{"formula": "PAuF6", "sg": "Fm-3m, No. 225", "xc": "SevenNet-l3i5 (machine-learned potential)", "remark": "without LO-TO splitting", "top zone-centre optical mode [1/cm]": 747}
{"formula": "MgCd3Se3Te", "sg": "P3m1, No. 156", "xc": "PET-OMAD-S+D3(BJ) (machine-learned potential)", "remark": "without LO-TO splitting", "top zone-centre optical mode [1/cm]": 288}
{"formula": "TaRuFeIn", "sg": "F-43m", "xc": "N12", "remark": "without LO-TO splitting", "top zone-centre optical mode [1/cm]": 240}
{"formula": "C16H8N2", "sg": "P-1, No. 2", "case": "at 1 GPa", "xc": "rVV10", "remark": "without LO-TO splitting", "top zone-centre optical mode [1/cm]": 3136}
{"formula": "Sr3TaN3", "sg": "Cmcm, No. 63", "xc": "SevenNet-0+D3(BJ) (machine-learned potential)", "remark": "without LO-TO splitting", "top zone-centre optical mode [1/cm]": 759}
{"formula": "InSbSe2", "sg": "R-3m", "xc": "PET-OMat-S (machine-learned potential)", "remark": "without LO-TO splitting", "top zone-centre optical mode [1/cm]": 144}
{"formula": "Au2PbSb", "sg": "P4/mmm, No. 123", "xc": "PBEsol", "remark": "without LO-TO splitting", "top zone-centre optical mode [1/cm]": 118}
{"formula": "RbCsAg2Te2", "sg": "P-3m1, No. 164", "xc": "PET-MAD-S 1.6 (machine-learned potential)", "remark": "without LO-TO splitting", "top zone-centre optical mode [1/cm]": 131}
{"formula": "YbScRh2Te2", "sg": "P-4m2", "xc": "PET-OMat-S (machine-learned potential)", "remark": "without LO-TO splitting", "top zone-centre optical mode [1/cm]": 227}
{"formula": "Pt3C", "sg": "P6322, No. 182", "xc": "PBEsol", "remark": "without LO-TO splitting", "top zone-centre optical mode [1/cm]": 512}
{"formula": "Zn5HgS6", "sg": "P1", "xc": "PET-OMAD-S (machine-learned potential)", "remark": "without LO-TO splitting", "top zone-centre optical mode [1/cm]": 347}
{"formula": "Rh2ZnAuBi8", "sg": "I4/mmm", "xc": "HSE06", "remark": "without LO-TO splitting", "top zone-centre optical mode [1/cm]": 129}
{"formula": "MgLa4Ag2Zn", "sg": "R-3m, No. 166", "xc": "PET-OMat-S (machine-learned potential)", "remark": "without LO-TO splitting", "top zone-centre optical mode [1/cm]": 190}
{"formula": "K4Mg2SnSi", "sg": "Amm2, No. 38", "xc": "PBEsol", "remark": "without LO-TO splitting", "top zone-centre optical mode [1/cm]": 356}
{"formula": "NbIr2", "sg": "Fd-3m, No. 227", "xc": "PBEsol", "remark": "without LO-TO splitting", "top zone-centre optical mode [1/cm]": 293}
{"formula": "BeHg2ZnTe4", "sg": "R3m, No. 160", "xc": "vdW-DF2", "remark": "without LO-TO splitting", "top zone-centre optical mode [1/cm]": 422}
{"formula": "HfTiW2Si4", "sg": "Pmmm, No. 47", "xc": "MACE-MPA-0 (machine-learned potential)", "remark": "without LO-TO splitting", "top zone-centre optical mode [1/cm]": 367}
{"formula": "Nb6AgPd3", "sg": "Amm2, No. 38", "xc": "PBEsol", "remark": "without LO-TO splitting", "top zone-centre optical mode [1/cm]": 238}
{"formula": "AlGa3Se4Te2", "sg": "Cm, No. 8", "xc": "PET-OMAD-S+D3(BJ) (machine-learned potential)", "remark": "without LO-TO splitting", "top zone-centre optical mode [1/cm]": 393}
{"formula": "Sc2MnRuCo4C2", "sg": "I4/mmm, No. 139", "xc": "PET-OMat-S (machine-learned potential)", "remark": "without LO-TO splitting", "top zone-centre optical mode [1/cm]": 691}
{"formula": "C6H28N6S6Si2", "sg": "P-1, No. 2", "xc": "PBEsol", "remark": "without LO-TO splitting", "top zone-centre optical mode [1/cm]": 3269}
{"formula": "AgCu7", "sg": "P2/m, No. 10", "xc": "EAM (force field)", "remark": "without LO-TO splitting", "top zone-centre optical mode [1/cm]": 262}
{"formula": "V6Zn2N", "sg": "P4/mmm, No. 123", "xc": "SevenNet-0 (machine-learned potential)", "remark": "without LO-TO splitting", "top zone-centre optical mode [1/cm]": 591}
{"formula": "NbAgGe2", "sg": "P4/nmm, No. 129", "xc": "HSE03", "remark": "without LO-TO splitting", "top zone-centre optical mode [1/cm]": 255}
{"formula": "MnCo7", "sg": "I4/mmm, No. 139", "xc": "PET-OMat-S (machine-learned potential)", "remark": "without LO-TO splitting", "top zone-centre optical mode [1/cm]": 274}
{"formula": "LiZn2SbSe4", "sg": "I-42m, No. 121", "xc": "MACE-MPA-0 (machine-learned potential)", "remark": "without LO-TO splitting", "top zone-centre optical mode [1/cm]": 340}
{"formula": "GeH3Cl", "sg": "Cmc21", "xc": "rVV10", "remark": "without LO-TO splitting", "top zone-centre optical mode [1/cm]": 2137}
{"formula": "AgCu2PbSe4", "sg": "I-42m, No. 121", "xc": "SevenNet-l3i5 (machine-learned potential)", "remark": "without LO-TO splitting", "top zone-centre optical mode [1/cm]": 190}
{"formula": "Ag2ZnSnSTe3", "sg": "Cm, No. 8", "xc": "PET-MAD-S 1.6+D3(BJ) (machine-learned potential)", "remark": "without LO-TO splitting", "top zone-centre optical mode [1/cm]": 284}
{"formula": "SrAgPb", "sg": "P-62m", "xc": "PET-MAD-S 1.6 (machine-learned potential)", "remark": "doubtful: it relaxed to a cell whose proportions differ from the given one's by over 8%; without LO-TO splitting", "top zone-centre optical mode [1/cm]": 118}
{"formula": "La2Mn3ZnGe4", "sg": "P-4m2", "xc": "SevenNet-l3i5 (machine-learned potential)", "remark": "without LO-TO splitting", "top zone-centre optical mode [1/cm]": 230}
{"formula": "CoRh2Te2Se2", "sg": "Imma, No. 74", "xc": "PET-OMAD-S (machine-learned potential)", "remark": "without LO-TO splitting", "top zone-centre optical mode [1/cm]": 272}